{"compound": "H/Ge(001)-(2×1), H-covered everywhere but the reaction site", "system": "reaction SiH2Cl* → SiH* + HCl(g) (elimination from an adsorbed fragment; the group's Cl leaves with one of its own H atoms) at the two atoms of one dimer (Ge-SiH2Cl and Ge-H), cell cross-section 2.56 nm² parallel to the surface", "method": "r²SCAN+rVV10", "ZPVE correction to the barrier height, referenced to the path's starting point [eV]": -0.13, "ZPE(separated products) − ZPE(initial state) [eV]": -0.10}
{"compound": "cleavage of iodine from surface-bound Al(C2H5)I, with Al(C2H5) and I both staying adsorbed, on Al3Ta(110) terminated by aluminum", "method": "r²SCAN+rVV10//rev-vdW-DF2", "remark": "the same calculation in rev-vdW-DF2 missed its lab check; the saddle has no imaginary mode on a rigid slab; the top lies below the separated reactants or products", "transition-state energy relative to the adsorbed reactant [eV]": 0.32}
{"compound": "SiMe3(NHSiMe3) adsorbed on bare θ-TaN(0001), ending in Ta", "system": "coverage 1.12 per nm², reacted: split into Si2C5H16N (on Ta), CH2 (on Ta) and H (on Ta), 1 Si-C and 1 C-H bonds opened", "method": "rev-vdW-DF2", "remark": "the same calculation in r2SCAN+rVV10 missed its lab check; the surface is metastable, as it has a lower form; other products may be lower", "reaction energy for chemisorption from the gas, with reaction at the surface (negative = exothermic) [eV]": -4.31}
{"compound": "cubic Mo", "space_group": "Im-3m", "system": "Ti_Mo-H_i pair, cell with 108 lattice sites, defect–defect distance 1.83 Å, 2 bridging host atoms, H 3-fold coordinated to Mo", "method": "RPBE on rescaled r²SCAN geometries", "remark": "not checked against measurements", "binding energy of the complex (positive if association is favoured) [eV]": 0.212}